First-principles data

N on O's site with added H near the interface of amorphous Al2O3 on amorphous InGaZnO4, 2.7 Å into the amorphous InGaZnO4 from interface 2
functional: HSE06
remark: one site in one model; the passivant doesn't stay bonded at the defect
total spin moment in charge state +6: 0.00 μB

V_O + NH complex near the a-SiO2/a-InGaZnO4 interface, 2.2 Å from interface 1 on the amorphous InGaZnO4 side
functional: HSE06
remark: one site in one model
total spin moment in charge state 0: 0.00 μB